Q: What does transition-state theory on r²SCAN+rVV10 give for a single Mo adatom at a close-packed step of W(110) (remark: this method missed its lab check on barriers; the slab's magnetism may be an artefact)?
A: The per-path rate constant for adatom hopping on the terrace at 25 °C is 0.0095 s⁻¹, the per-path rate constant for adatom hopping on the terrace at 100 °C is 7.1 s⁻¹, the per-path rate constant for adatom hopping on the terrace at 250 °C is 14000 s⁻¹ and the per-path rate constant for adatom hopping on the terrace at 400 °C is 890000 s⁻¹.

Q: What does r²SCAN give for a Ga atom (bonded to 4 O; 3.76 Å from the defect) at interstitial H (charge -1; as H on metal; nearest metals Zn at 1.8 Å, In at 1.9 Å, In at 2.8 Å, Ga at 2.8 Å and In at 3.1 Å) in low-density amorphous structure of InGaZnO4 at 5.24 grams per cubic centimetre (remark: such values missed their lab check; a learned potential made the glass; usually not the lowest form at this charge)?
A: The ⁷¹Ga QCC (C_Q) is -14.9 MHz and the EFG asymmetry parameter η is 0.82.

Task: estimate the scalar-relativistic r²SCAN result for a pair of neutral Ru and Pb atoms in vacuum (spin-polarized (unrestricted), lowest state found).
Answer: ⟨S²⟩ at 1.5 Å 0.00, ⟨S²⟩ at 1.6 Å 0.33, ⟨S²⟩ at 1.8 Å 2.04, ⟨S²⟩ at 2 Å 2.05, ⟨S²⟩ at 2.2 Å 2.15 and ⟨S²⟩ at 2.4 Å 2.40

Q: What does optB88-vdW//rev-vdW-DF2 give for SiCl2(CH3)2* → SiCl(CH3)2* + Cl* on Cu(111) (remark: the same calculation in rev-vdW-DF2 missed its lab check)?
A: The Ea from the adsorbed reactant is 0.92 eV and the ETS − E(gas-phase reactant) is 0.39 eV.

Task: estimate the r²SCAN on r²SCAN+rVV10 geometries result for a surface Si atom (bonded to H and 3 Si; 0.3 Å below the adsorbate-free surface's top heavy atom) beside reacted EtSH (split into C2H5S (on Si) and H (on Si)) on bare Si(100), with buckled dimers (p(2×2)) (coverage 0.85 per nm²) (remark: other products may be lower).
Answer: Si Bader charge (ground state) 0.68 e and q_Bader(Si) with the core hole (hole charge included) -0.70 e

Q: What does HSE06 on r²SCAN geometries give for an O atom (bonded to 2 In and 1 Ga; 2.00 Å from the defect) at interstitial H (charge +1; as a hydroxyl; nearest metals In at 2.6 Å, Ga at 2.6 Å, In at 2.8 Å, In at 3.1 Å and In at 3.1 Å) in amorphous mixed oxide of indium, gallium and zinc in the atomic proportions 3:2:1 (remark: such values missed their lab check; a learned potential made the glass; includes a lasting rearrangement of the glass)?
A: The C_Q(¹⁷O) is 4.87 MHz.

Q: What does rev-vdW-DF2 give for the C6H6* → c-[CCHCHCHCHCH]* + H* step on the Rh(211) slab (remark: not checked against measurements)?
A: The reaction energy at infinite separation of the adsorbed species is 0.23 eV.

Task: estimate the r²SCAN on r²SCAN+rVV10 geometries result for a surface Ti atom (bonded to 3 O and 3 N; 0.9 Å below the surface's top heavy atom; one of 12 alike) of TiN(111), with a full layer of O in the places of the next N (remark: an idealized termination).
Answer: Ti Bader charge (ground state) 2.06 e and q_Bader(Ti) with the core hole (hole charge included) 1.68 e

Task: estimate the optB88-vdW//rev-vdW-DF2 result for the reaction of adsorbed TaBr2 with adsorbed H to form adsorbed TaBr and adsorbed HBr on the Si-terminated (10-12) facet of TaSi2 (remark: this method puts whole depositions too far uphill).
Answer: reaction energy at infinite separation of the adsorbed species 1.43 eV

Task: estimate the PBE0-D3(BJ)//ωB97X-D3(BJ) result for the gas-phase dissociation AlCl3(OH2) → AlCl3 + H2O (remark: not checked against measurements).
Answer: ΔE_diss(0 K) 1.11 eV

Q: What does LAK on r²SCAN geometries give for an O atom (bonded to 2 Ga and 2 Zn; 3.58 Å from the defect) at interstitial H (charge +1; as a hydroxyl; nearest metals Zn at 2.5 Å, In at 2.7 Å, Ga at 2.8 Å, Ga at 3.0 Å and In at 3.1 Å) in amorphous mixed oxide of indium, gallium and zinc in the atomic proportions 3:1:2 (remark: such values missed their lab check; a learned potential made the glass; the structure isn't a minimum in HSE06)?
A: The C_Q(¹⁷O) is 3.03 MHz.

Task: estimate the r²SCAN+rVV10//rev-vdW-DF2 result for the reaction IrCp(CO)2* + O* → Ir(cyclo[CCHCHCHCH])(CO)2* + OH* on Ir(211) (remark: this method puts whole depositions too far uphill; a pose with a barely broken bond is lower).
Answer: reaction energy at infinite separation of the adsorbed species -0.57 eV